formula	system	functional	remark	result
Ru(0001) surface with a 1/4 ML p(2×2) oxygen adlayer in hcp hollow sites	N atom (bonded to N and C, and to Ru of the surface) of intact adsorbed benzotriazole, coverage 0.99 × 10¹⁴ cm⁻²	PBEsol ΔSCF on r2SCAN+rVV10 geometries	its lab check passed, but had no case like this	N 1s binding energy (referenced to the Fermi level, calibrated to one measured line) 399.25 eV
hydroxylated m-HfO₂(-111) slab with 2.3 singly coordinated and 2.3 bridge-bonded OH groups per nm² of surface	N atom (bonded to 2 C) of intact adsorbed 1,2,4-triazole, coverage 0.76 × 10¹⁴ cm⁻²	r2SCAN ΔSCF on r2SCAN+rVV10 geometries	its lab check passed, but had no case like this	N 1s binding energy (referenced to the vacuum level of the adsorbate-free surface, calibrated to one measured line) 404.38 eV
silanol-terminated SiO₂ (α-cristobalite, (101) face) with 4.9 single ≡Si–OH sites per nm²	N atom (in C6H19GaN3; bonded to 2 C and Ga; accepting an H bond from O) of reacted Ga(NMe2)3 (turned into C6H19GaN3 (with H from the slab, on O)), coverage 0.61 × 10¹⁴ cm⁻²	HSE06 ΔSCF on r2SCAN+rVV10 geometries	its lab check passed, but had no case like this; other products may be lower	N 1s binding energy (referenced to the vacuum level of the adsorbate-free surface, calibrated to one measured line) 404.40 eV
NH₂- and NH-covered beta-phase Si₃N₄(0001) (6.0 and 6.0 per nm², respectively)	surface N atom (bonded to 2 H, and to S of the adsorbate; 1.5 Å above the adsorbate-free surface's top heavy atom) beside reacted atomic S (turned into H2NS (with NH2 from the slab, on Si)), coverage 0.67 × 10¹⁴ cm⁻²	PBEsol ΔSCF on r2SCAN+rVV10 geometries	its lab check passed, but had no case like this; other products may be lower	N 1s binding energy (referenced to the vacuum level of the adsorbate-free surface, calibrated to one measured line) 403.34 eV; N 1s BE shift from the substrate signal 2.79 eV
bare Mo(110)	N atom (in C6H16NSi; bonded to 2 C and Si) of reacted SiH3(NiPr2) (split into C6H16NSi (on Mo) and H (on Mo)), coverage 0.89 per nm²	RPBE ΔSCF on r2SCAN+rVV10 geometries	its lab check passed, but had no case like this; other products may be lower	N 1s binding energy (referenced to the Fermi level, calibrated to one measured line) 398.00 eV
gaseous (ethyldimethylamine)trihydridoaluminium (AlH3(NEtMe2))	N atom (bonded to 3 C and Al), isolated, in vacuum	PBEsol ΔSCF on r2SCAN+rVV10 geometries	its lab check passed, but lacked some of these elements	N 1s binding energy (referenced to the vacuum level, calibrated to one measured line) 406.47 eV; N 1s core-level shift with respect to N bound to 3 H atoms in gaseous NH₃ 0.95 eV
bare, unpassivated (110) RuAl	N atom (bonded to H and 2 C, and to Ru of the surface) of intact adsorbed HNEtMe, coverage 1.00 × 10¹⁴ cm⁻²	PBEsol ΔSCF on r2SCAN+rVV10 geometries	its lab check passed, but had no case like this	N 1s binding energy (referenced to the Fermi level, calibrated to one measured line) 400.12 eV
bare, unpassivated (100) TiN	N atom (bonded to O, and to Ti of the surface) of intact adsorbed NO, coverage 0.86 × 10¹⁴ cm⁻²	RPBE ΔSCF on r2SCAN+rVV10 geometries	its lab check passed, but had no case like this	N 1s binding energy (referenced to the Fermi level, calibrated to one measured line) 397.09 eV; N 1s BE shift from the substrate signal -0.13 eV
hydroxylated monoclinic ZrO2(-111), with 4.5 bridging OH per nm²	N atom (in C7H12HfNO; bonded to 2 C and Hf, and to Zr of the surface) of the adsorbed product of the step O-Hf(C5H5)(NMe2)2* + H2O → O-Hf(C5H5)(NMe2)(OH)* + HNMe2 (earlier: HfCp(NMe2)3 binds at O-H and loses NMe2 as HNMe2), coverage 0.75 per nm²	PBEsol ΔSCF on r2SCAN+rVV10 geometries	its lab check passed, but had no case like this; the product may have lower forms	N 1s binding energy (referenced to the vacuum level of the adsorbate-free surface, calibrated to one measured line) 403.07 eV
Ir(111) surface with a 1/4 ML (2×2) oxygen overlayer in fcc hollow sites	N atom (bonded to 3 Ir of the surface) of adsorbed atomic N, coverage 0.98 × 10¹⁴ cm⁻²	PBEsol ΔSCF on r2SCAN+rVV10 geometries	-	N 1s binding energy (referenced to the Fermi level, calibrated to one measured line) 397.44 eV
Si(100)-(2×1):H with H–Si–Si–H dimers	N atom (in C10H24MoN3; bonded to C and Mo; one of 2 alike) of the adsorbed product of the step Si-H* + Mo(NtBu)2(NMe2)2 → Si-Mo(NtBu)2(NMe2)* + HNMe2, coverage 0.85 × 10¹⁴ cm⁻²	PBEsol ΔSCF on r2SCAN+rVV10 geometries	its lab check passed, but had no case like this; the product may have lower forms	N 1s binding energy (referenced to the vacuum level of the adsorbate-free surface, calibrated to one measured line) 402.04 eV
gaseous tetrakis(dimethylamido)zirconium (Zr(NMe2)4)	N atom (bonded to 2 C and Zr; one of 4 alike), isolated, in vacuum	RPBE ΔSCF on r2SCAN+rVV10 geometries	its lab check passed, but lacked some of these elements	N 1s binding energy (referenced to the vacuum level, calibrated to one measured line) 402.79 eV; N 1s core-level shift with respect to N bound to 3 H atoms in gaseous NH₃ -2.73 eV
GaN(0001) surface with 3/4 of the topmost Ga atoms terminated by NH₂ and the remaining 1/4 by NH₃	surface N atom (bonded to 4 Ga; 2.6 Å below the surface's top heavy atom; one of 12 alike)	PBEsol ΔSCF on r2SCAN+rVV10 geometries	its lab check passed, but had no case like this; the slab has an unscreened polarization field	N 1s binding energy (referenced to the vacuum level, calibrated to one measured line) 401.14 eV
bare a-InGaZnO₄ surface	N atom (bonded to 2 C and Hf, and to In of the surface) of intact adsorbed Hf(NMe2)4, coverage 0.86 × 10¹⁴ cm⁻²	PBEsol ΔSCF on r2SCAN+rVV10 geometries	its lab check passed, but had no case like this; one small patch, and a learned potential made the glass; partly dissociated, with a bond stretched by over 18%	N 1s binding energy (referenced to the vacuum level of the adsorbate-free surface, calibrated to one measured line) 404.00 eV
gaseous tris(dimethylamido)(methyl)tin (SnMe(NMe2)3)	N atom (bonded to 2 C and Sn; one of 3 alike), isolated, in vacuum	PBEsol ΔSCF on r2SCAN+rVV10 geometries	-	N 1s binding energy (referenced to the vacuum level, calibrated to one measured line) 403.41 eV; N 1s core-level shift with respect to N bound to 3 H atoms in gaseous NH₃ -2.11 eV
(10-10)-oriented AlN whose outermost Al atoms each carry one NH₂ and whose outermost N atoms each carry one H	-	PBEsol ΔSCF on r2SCAN+rVV10 geometries	its lab check passed, but had no case like this	EB(N 1s) (interior site ~6 Å deep, E_vac = 0, calibrated to one experimental line) 400.94 eV
amorphous Al₂O₃ with 7.2 OH groups/nm²	N atom (bonded to 2 C and Si, and to Al of the surface) of intact adsorbed SiMe2(NMe2)2, coverage 0.90 × 10¹⁴ cm⁻²	HSE06 ΔSCF on r2SCAN+rVV10 geometries	its lab check passed, but had no case like this; one small patch, and a learned potential made the glass; the surface is metastable, as it has a lower form	N 1s binding energy (referenced to the vacuum level of the adsorbate-free surface, calibrated to one measured line) 405.18 eV